Calculated properties

amorphous InGaZnO4 of low density (5.53 g/cm³), O atom (bonded to 2 In and 1 Ga; 3.26 Å from the defect) at interstitial H (charge -1; as a hydroxyl; nearest metals In at 2.6 Å, In at 2.7 Å, In at 2.9 Å, Ga at 3.1 Å and In at 3.3 Å) by LAK on r2SCAN geometries (remark: such values missed their lab check; a learned potential made the glass; metals trap two of the electrons, and in HSE06 such forms are almost never as stable as charge +1; the sign means little, as η is near 1) -> quadrupole coupling C_Q of ¹⁷O -4.09 MHz